SevenNet-0 (machine-learned potential) predicts that ScAgZn$_6$ in P4/mmm (remark: doubtful: it relaxed to a cell whose proportions differ from the given one's by over 8%) has a G$_{Hill}$ of 11.43 GPa, a modulus of elasticity (Hill average) of 32.74 GPa, a single-crystal elastic constant C11 of 98.96 GPa, a single-crystal elastic constant C12 of 69.91 GPa, a single-crystal elastic constant C13 of 74.72 GPa and a single-crystal elastic constant C33 of 91.66 GPa.